* amorphous SiO2 film surface with an areal OH density of 4.1/nm², reaction C2H5O* + H2O → EtOH + OH* at a full inhibitor layer of ethanol (bound by EtOH + OH* → C2H5O* + H2O; 3.4 per nm²), surface cell area 1.45 nm², p = 10 Pa: transition-state theory on rev-vdW-DF2//r2SCAN+rVV10 (remark: r2SCAN+rVV10 missed its lab check on layers' densities and losses; a lower path may exist; one patch of a glass that a learned potential made; the slab has a lower form) Arrhenius activation energy of the reaction from the adsorbed state (250 °C) 1.42 eV, log10 of the rate constant of the reaction from the adsorbed state in s⁻¹ (250 °C) -0.9, log10 of the reverse rate constant in s⁻¹ (250 °C) -0.4, log10 of the reaction probability per collision (250 °C) -13.1
* amorphous Al2O3 with 7.2 OH per nm², reaction OH* + FC6H4NH2 → C6H5FN* + H2O, 1.11 nm² cell, gas at 10 Pa: transition-state theory on rev-vdW-DF2//r2SCAN+rVV10 (remark: this method missed its lab check on sticking probabilities; one patch of a glass that a learned potential made; the slab has a lower form) Arrhenius activation energy of the reaction from the adsorbed state (250 °C) 1.38 eV, log10 of the rate constant of the reaction from the adsorbed state in s⁻¹ (250 °C) -0.9, log10 of the reverse rate constant in s⁻¹ (250 °C) 8.5, log10 of the reaction probability per collision (250 °C) -8.1
* bare W(110) surface, reaction C4H9* + NH3 → C4H10 + NH2* at a full inhibitor layer of butanethiol (bound by BuSH → C4H9* + S* + ½ H2; 2.7 per nm²), surface cell area 1.48 nm², p = 10 Pa: transition-state theory on optB88-vdW//r2SCAN+rVV10 (remark: r2SCAN+rVV10 missed its lab check on layers' densities and losses; includes a rearrangement of the surface) Arrhenius activation energy of the reaction from the adsorbed state (250 °C) 0.76 eV, log10 of the rate constant of the reaction from the adsorbed state in s⁻¹ (250 °C) 6.5
* hydroxylated m-ZrO2(-111) with 4.5 bridging OH/nm², reaction O-H* + Zr(NMe2)4 → O-Zr(NMe2)3* + HNMe2 (Zr(NMe2)4 = tetrakis(dimethylamido)zirconium) at a full inhibitor layer of acetic acid (bound by AcOH + OH* → C2H3O2* + H2O; 4.5 per nm²), less one molecule per cell,, surface cell area 1.33 nm², p = 10 Pa: transition-state theory on rev-vdW-DF2//r2SCAN+rVV10 (remark: not checked against measurements; an unconfirmed saddle; with estimated vibrations) Arrhenius activation energy of the reaction from the adsorbed state (250 °C) 0.01 eV, log10 of the rate constant of the reaction from the adsorbed state in s⁻¹ (250 °C) 13.0, log10 of the reaction probability per collision (250 °C) -2.1
* amorphous TiO2 film surface with an areal OH density of 4.1/nm², reaction O-H* + Hf(NMe2)4 → O-Hf(NMe2)3* + HNMe2 (Hf(NMe2)4 = tetrakis(dimethylamido)hafnium) at a full inhibitor layer of aniline (bound by aniline + OH* → C6H6N* + H2O; 2.7 per nm²), surface cell area 1.46 nm², p = 10 Pa: transition-state theory on HSE06-D3(BJ)//r2SCAN+rVV10 (remark: not checked against measurements; one patch of a glass that a learned potential made; with estimated vibrations) Arrhenius activation energy of the reaction from the adsorbed state (250 °C) 1.05 eV, log10 of the rate constant of the reaction from the adsorbed state in s⁻¹ (250 °C) 3.0, log10 of the reaction probability per collision (250 °C) -0.3
* bare Ru(0001), reaction APTES → C9H22NO3Si* + H* (by C-H scission; APTES = (3-aminopropyl)triethoxysilane), 1.01 nm² cell, gas at 10 Pa: transition-state theory on optB88-vdW//r2SCAN+rVV10 (remark: r2SCAN+rVV10 missed its lab check on sticking probabilities; crowded by its periodic images; with estimated vibrations) Arrhenius activation energy of the reaction from the adsorbed state (250 °C) 0.48 eV, log10 of the rate constant of the reaction from the adsorbed state in s⁻¹ (250 °C) 8.0, log10 of the reverse rate constant in s⁻¹ (250 °C) 2.8, log10 of the reaction probability per collision (250 °C) 0.0
* amorphous Si3N4, surface groups: 4.3 NH2/nm² + 4.3 NH/nm², reaction Ru(tmm)(CO)3 → Ru(tmm)(CO)2* + CO (Ru(tmm)(CO)3 = tricarbonyl(trimethylenemethane)ruthenium) at a full inhibitor layer of trichloro(propyl)silane (bound by Si(nPr)Cl3 + H* → SiC3H7Cl2* + HCl; 2.6 per nm²), less one molecule per cell,, surface cell area 1.16 nm², p = 10 Pa: transition-state theory on rev-vdW-DF2//r2SCAN+rVV10 (remark: not checked against measurements; an unconfirmed saddle; its edge-sharing tetrahedra may be unusually reactive; one patch of a glass that a learned potential made; the slab has a lower form; with estimated vibrations) Arrhenius activation energy of the reaction from the adsorbed state (250 °C) 2.02 eV, log10 of the rate constant of the reaction from the adsorbed state in s⁻¹ (250 °C) -6.0, log10 of the reverse rate constant in s⁻¹ (250 °C) 11.1, log10 of the reaction probability per collision (250 °C) -20.4
* bare Cu(111), reaction Hf(NEtMe)4 → C12H31HfN4* + H* (by C-H scission; Hf(NEtMe)4 = tetrakis(ethylmethylamido)hafnium) at a full inhibitor layer of 3-hexyne (bound by hexyne → C6H9* + ½ H2; 2.7 per nm²), less one molecule per cell,, 1.48 nm² cell, gas at 10 Pa: transition-state theory on optB88-vdW//r2SCAN+rVV10 (remark: not checked against measurements; the inhibitors move aside, over an unknown barrier; with estimated vibrations) Arrhenius activation energy of the reaction from the adsorbed state (250 °C) 1.18 eV, log10 of the rate constant of the reaction from the adsorbed state in s⁻¹ (250 °C) 1.0, log10 of the reaction probability per collision (250 °C) -7.9
* bare Pt(111) surface, reaction MoCl5 → MoCl4* + Cl* at a full inhibitor layer of ethanol (bound by EtOH → C2H5O* + ½ H2; 4.2 per nm²), less one molecule per cell,, surface cell area 1.67 nm², p = 10 Pa: transition-state theory on r2SCAN+rVV10 (remark: not checked against measurements; from a constrained structure, not a true saddle; the inhibitors move aside, over an unknown barrier; with estimated vibrations) Arrhenius activation energy of the reaction from the adsorbed state (400 °C) 0.44 eV, log10 of the prefactor of the reaction from the adsorbed state in s⁻¹ (400 °C) 13.2, log10 of the rate constant of the reaction from the adsorbed state in s⁻¹ (400 °C) 9.9, log10 of the reverse rate constant in s⁻¹ (400 °C) 10.3, log10 of the forward rate per site in s⁻¹, ignoring the reverse reaction (400 °C) 4.1
* clean TiN (100) facet, reaction MoF6 → MoF6* (between the inhibitors) at a full inhibitor layer of butanal (bound by butanal → C4H7O* + ½ H2; 5.6 per nm²), surface cell area 1.78 nm², p = 10 Pa: transition-state theory on rev-vdW-DF2//r2SCAN+rVV10 (remark: not checked against measurements; from a constrained structure, not a true saddle; the adsorbed precursor is ionized, so this holds only at about one per cell; the top may be a constrained point on the way into the layer; with estimated vibrations) Arrhenius activation energy of the reaction from the adsorbed state (400 °C) 0.85 eV, log10 of the rate constant of the reaction from the adsorbed state in s⁻¹ (400 °C) 5.8
* bare Mo(110) surface, reaction MoOF4 → MoF4* + O* at a full inhibitor layer of butanethiol (bound by BuSH → C4H9S* + ½ H2; 5.9 per nm²), less one molecule per cell,, surface cell area 1.54 nm², p = 10 Pa: transition-state theory on r2SCAN+rVV10 (remark: not checked against measurements; from a constrained structure, not a true saddle; the adsorbed precursor is ionized, so this holds only at about one per cell; the inhibitors move aside, over an unknown barrier; the rate leaves out the wait in a deeper state, so may be far too fast; the top may be a constrained point on the way into the layer; with estimated vibrations) Arrhenius activation energy of the reaction from the adsorbed state (400 °C) 0.36 eV, log10 of the prefactor of the reaction from the adsorbed state in s⁻¹ (400 °C) 12.2, log10 of the rate constant of the reaction from the adsorbed state in s⁻¹ (400 °C) 9.4
* amorphous HfO2 with 6.7 OH per nm², reaction O-H* + HfCl4 → O-HfCl3* + HCl at a full inhibitor layer of (dimethylamino)trimethylsilane (bound by SiMe3(NMe2) + H* → SiC3H9* + C2H7N; 2.5 per nm²), less one molecule per cell,, 1.19 nm² cell, gas at 10 Pa: transition-state theory on r2SCAN+rVV10 (remark: not checked against measurements; from a constrained structure, not a true saddle; one patch of a glass that a learned potential made; the products lie above the transition state; with estimated vibrations) Arrhenius activation energy of the reaction from the adsorbed state (250 °C) 1.44 eV, log10 of the prefactor of the reaction from the adsorbed state in s⁻¹ (250 °C) 13.1, log10 of the rate constant of the reaction from the adsorbed state in s⁻¹ (250 °C) -0.7, log10 of the reaction probability per collision (250 °C) 0.0
* a-Ta2O5 surface (4.7 OH·nm⁻²) after conversion of Mo(CO)6 to Mo(CO)5* with CO evolution, reaction Mo(CO)5* + H2 → Mo(CO)5(H2) (which leaves the surface), surface cell area 1.27 nm², p = 10 Pa: transition-state theory on HSE06-D3(BJ)//r2SCAN+rVV10 (remark: not checked against measurements; one patch of a glass that a learned potential made; the slab has a lower form) Arrhenius activation energy of the reaction from the adsorbed state (250 °C) 0.76 eV, log10 of the rate constant of the reaction from the adsorbed state in s⁻¹ (250 °C) 5.4, log10 of the reverse rate constant in s⁻¹ (250 °C) 9.9, Arrhenius activation energy of desorption of the gaseous product (250 °C) 0.79 eV, log10 of the rate constant of desorption of the gaseous product in s⁻¹ (250 °C) 10.5, log10 of the reaction probability per collision (250 °C) -6.8
* a-Si2N2O with NH2, OH and NH surface densities of 1.7, 3.4 and 3.4 nm⁻², reaction O-H* + HfCp(NMe2)3 → O-Hf(C5H5)(NMe2)2* + HNMe2 (HfCp(NMe2)3 = (cyclopentadienyl)tris(dimethylamido)hafnium), surface cell area 1.18 nm², p = 10 Pa: transition-state theory on optB88-vdW//r2SCAN+rVV10 (remark: r2SCAN+rVV10 missed its lab check on sticking probabilities; its edge-sharing tetrahedra may be unusually reactive; one patch of a glass that a learned potential made; the slab has a lower form) Arrhenius activation energy of the reaction from the adsorbed state (250 °C) 0.04 eV, log10 of the rate constant of the reaction from the adsorbed state in s⁻¹ (250 °C) 12.2, log10 of the reverse rate constant in s⁻¹ (250 °C) 7.3, log10 of the reaction probability per collision (250 °C) 0.0
* bare Si0.5Ge0.5(100), with buckled dimers (p(2×2)), reaction AsH3 → AsH2* + H*, 1.22 nm² cell, gas at 10 Pa: transition-state theory on rev-vdW-DF2//r2SCAN+rVV10 (remark: this method missed its lab check on sticking probabilities; a lower path may exist; one random arrangement of the alloy) Arrhenius activation energy of the reaction from the adsorbed state (250 °C) 0.23 eV, log10 of the rate constant of the reaction from the adsorbed state in s⁻¹ (250 °C) 10.3, log10 of the reverse rate constant in s⁻¹ (250 °C) 3.2, log10 of the forward rate per site in s⁻¹, ignoring the reverse reaction (250 °C) 4.4